Simulation summary

r2SCAN+rVV10 gives orthorhombic Tl5AsS4Cl2 in No. 38 an electron density-of-states effective mass of 0.80 m0, a CB effective density of states at room temperature of 1.8e+19 per cm³, a spacing of the two lowest CBs of 0.65 eV, an effective mass of holes of 0.71 m0, a m*_DOS,h of 0.76 m0 and a N_v at room temperature of 1.7e+19 per cm³. r2SCAN+rVV10 predicts that hexagonal LiI (lithium iodide) in No. 194 has an electron density-of-states effective mass of 1.6 m0, a CB effective density of states at room temperature of 5.1e+19 per cm³, a spacing of the two lowest CBs of 0.02 eV, an effective mass of holes of 1.7 m0, a m*_DOS,h of 4.9 m0 and a N_v at room temperature of 2.7e+20 per cm³. r²SCAN gives rhombohedral AuIrSe2 (gold iridium selenide) in No. 166 an electron density-of-states effective mass of 1.1 m0, a CB effective density of states at room temperature of 2.8e+19 per cm³, a spacing of the two lowest CBs of 2.27 eV, an effective mass of holes of 0.88 m0, a m*_DOS,h of 3.4 m0 and a N_v at room temperature of 1.6e+20 per cm³. r²SCAN predicts that triclinic LiLaW2O8 (lithium lanthanum tungsten oxide) in No. 2 has an electron density-of-states effective mass of 9.0 m0, a CB effective density of states at room temperature of 6.8e+20 per cm³, a spacing of the two lowest CBs of 0.25 eV, an effective mass of holes of 7.0 m0, a m*_DOS,h of 7.8 m0 and a N_v at room temperature of 5.5e+20 per cm³. r2SCAN+U predicts that cubic Ra2CeUO6 (radium cerium uranium oxide) in No. 225 has an electron density-of-states effective mass of 7.8 m0, a CB effective density of states at room temperature of 5.5e+20 per cm³, a separation between the lowest conduction band and the next one of the same spin of 0.00 eV, an exchange splitting between the conduction band minima of the two spin channels of 0.07 eV, a m*_DOS,h of 31 m0 and a N_v at room temperature of 4.3e+21 per cm³. r2SCAN+rVV10 gives trigonal MoW2Te2Se4 in No. 156 an electron density-of-states effective mass of 1.6 m0, a CB effective density of states at room temperature of 4.9e+19 per cm³, a spacing of the two lowest CBs of 0.26 eV, an effective mass of holes of 0.88 m0, a m*_DOS,h of 1.7 m0 and a N_v at room temperature of 5.6e+19 per cm³. r2SCAN+rVV10 predicts that rhombohedral Cs8I3Br5 in No. 166 has an electron density-of-states effective mass of 0.37 m0, a CB effective density of states at room temperature of 5.7e+18 per cm³, a spacing of the two lowest CBs of 0.33 eV, an effective mass of holes of 6.8 m0, a m*_DOS,h of 8.4 m0 and a N_v at room temperature of 6.1e+20 per cm³. r2SCAN+rVV10 gives rhombohedral HfS2 (hafnium sulfide) in No. 166 an electron density-of-states effective mass of 1.5 m0, a CB effective density of states at room temperature of 4.6e+19 per cm³, a spacing of the two lowest CBs of 2.88 eV, an effective mass of holes of 0.86 m0, a m*_DOS,h of 3.0 m0 and a N_v at room temperature of 1.3e+20 per cm³. r2SCAN+U+rVV10 gives monoclinic CoAl2Cl8 (cobalt aluminum chloride) in No. 15 an electron density-of-states effective mass of 22 m0, a CB effective density of states at room temperature of 2.6e+21 per cm³, a separation between the lowest conduction band and the next one of the same spin of 0.64 eV, an effective mass of holes of 6.2 m0, a m*_DOS,h of 6.0 m0 and a N_v at room temperature of 3.7e+20 per cm³. r2SCAN+U predicts that infinite-layer SrFeO2 in P4/mmm has an electron density-of-states effective mass of 0.43 m0, a CB effective density of states at room temperature of 7.1e+18 per cm³, a separation between the lowest conduction band and the next one of the same spin of 1.23 eV, an effective mass of holes of 0.86 m0, a m*_DOS,h of 5.7 m0 and a N_v at room temperature of 3.4e+20 per cm³. r2SCAN+rVV10 predicts that orthorhombic SrAl4Te7 (strontium aluminum telluride) in No. 31 has an electron density-of-states effective mass of 0.77 m0, a CB effective density of states at room temperature of 1.7e+19 per cm³, a spacing of the two lowest CBs of 0.41 eV, an effective mass of holes of 1.4 m0, a m*_DOS,h of 2.5 m0 and a N_v at room temperature of 9.8e+19 per cm³. r2SCAN+U gives spinel Rh2CoO4 an electron density-of-states effective mass of 1.3 m0, a CB effective density of states at room temperature of 3.7e+19 per cm³, a separation between the lowest conduction band and the next one of the same spin of 0.35 eV, an effective mass of holes of 5.1 m0, a m*_DOS,h of 22 m0 and a N_v at room temperature of 2.6e+21 per cm³. r2SCAN+U gives beta-Co2SiO4 an electron density-of-states effective mass of 12 m0, a CB effective density of states at room temperature of 1e+21 per cm³, a separation between the lowest conduction band and the next one of the same spin of 0.01 eV, an effective mass of holes of 23 m0, a m*_DOS,h of 14 m0 and a N_v at room temperature of 1.4e+21 per cm³. r2SCAN+rVV10 predicts that orthorhombic K3Ga3As4 (potassium gallium arsenide) in No. 52 has an electron density-of-states effective mass of 0.15 m0, a CB effective density of states at room temperature of 1.4e+18 per cm³, a spacing of the two lowest CBs of 0.20 eV, an effective mass of holes of 0.82 m0, a m*_DOS,h of 1.4 m0 and a N_v at room temperature of 4.2e+19 per cm³. r²SCAN predicts that rhombohedral BaPdF6 (barium palladium fluoride) in No. 166 has an electron density-of-states effective mass of 8.4 m0, a CB effective density of states at room temperature of 6.1e+20 per cm³, a spacing of the two lowest CBs of 0.00 eV, an effective mass of holes of 6.2 m0, a m*_DOS,h of 13 m0 and a N_v at room temperature of 1.1e+21 per cm³. r2SCAN+rVV10 predicts that triclinic TiAg2BaSe3S in No. 1 has an electron density-of-states effective mass of 2.3 m0, a CB effective density of states at room temperature of 8.9e+19 per cm³, a spacing of the two lowest CBs of 0.11 eV, an effective mass of holes of 0.47 m0, a m*_DOS,h of 0.49 m0 and a N_v at room temperature of 8.5e+18 per cm³. r2SCAN+U gives monoclinic Ba2LaWO6 (barium lanthanum tungsten oxide) in No. 14 an electron density-of-states effective mass of 0.90 m0, a CB effective density of states at room temperature of 2.1e+19 per cm³, a separation between the lowest conduction band and the next one of the same spin of 0.00 eV, an exchange splitting between the conduction band minima of the two spin channels of 0.33 eV, an effective mass of holes of 4.6 m0 and a m*_DOS,h of 6.2 m0. r2SCAN+rVV10 predicts that monoclinic RhBa4NBr2 in No. 10 has an electron density-of-states effective mass of 0.67 m0, a CB effective density of states at room temperature of 1.4e+19 per cm³, a spacing of the two lowest CBs of 1.19 eV, an effective mass of holes of 1.2 m0, a m*_DOS,h of 1.8 m0 and a N_v at room temperature of 6e+19 per cm³. r²SCAN gives tetragonal LiLaBiH (lithium lanthanum bismuth hydride) in No. 129 an electron density-of-states effective mass of 1.2 m0, a CB effective density of states at room temperature of 3.3e+19 per cm³, a spacing of the two lowest CBs of 0.31 eV, an effective mass of holes of 0.29 m0, a m*_DOS,h of 0.34 m0 and a N_v at room temperature of 5e+18 per cm³. r²SCAN gives monoclinic Cs2Sr2IrO6 (cesium strontium iridium oxide) in No. 12 an electron density-of-states effective mass of 9.7 m0, a CB effective density of states at room temperature of 7.6e+20 per cm³, a separation between the lowest conduction band and the next one of the same spin of 0.00 eV, an effective mass of holes of 6.9 m0, a m*_DOS,h of 13 m0 and a N_v at room temperature of 1.2e+21 per cm³. r²SCAN gives KZn4(BO3)3 in P2/c an electron density-of-states effective mass of 0.49 m0, a CB effective density of states at room temperature of 8.5e+18 per cm³, a spacing of the two lowest CBs of 0.85 eV, an effective mass of holes of 4.0 m0, a m*_DOS,h of 9.3 m0 and a N_v at room temperature of 7.2e+20 per cm³. r2SCAN+rVV10 predicts that orthorhombic C5H8FNO2 in No. 19 has an electron density-of-states effective mass of 1.8 m0, a CB effective density of states at room temperature of 6.1e+19 per cm³, a spacing of the two lowest CBs of 0.14 eV, an effective mass of holes of 17 m0, a m*_DOS,h of 15 m0 and a N_v at room temperature of 1.4e+21 per cm³. r2SCAN+rVV10 gives monoclinic CdZnTe2 (cadmium zinc telluride) in No. 8 an electron density-of-states effective mass of 0.11 m0, a CB effective density of states at room temperature of 9.2e+17 per cm³, a spacing of the two lowest CBs of 0.42 eV, an effective mass of holes of 0.69 m0, a m*_DOS,h of 0.83 m0 and a N_v at room temperature of 1.9e+19 per cm³. r²SCAN gives orthorhombic MgCdPtO4 (magnesium cadmium platinum oxide) in No. 74 an electron density-of-states effective mass of 0.48 m0, a CB effective density of states at room temperature of 8.3e+18 per cm³, a spacing of the two lowest CBs of 0.78 eV, an effective mass of holes of 2.1 m0, a m*_DOS,h of 2.0 m0 and a N_v at room temperature of 7.4e+19 per cm³.